Mn3Fe3Co (R3m)
functional: PET-OMat-S (machine-learned potential)
remark: not the ground state
shear modulus (VRH average): 84.51 GPa
Hill-averaged Young's modulus: 183.9 GPa
C11: 240.0 GPa
C12: 13.78 GPa
C13: -35.08 GPa
C33: 302.5 GPa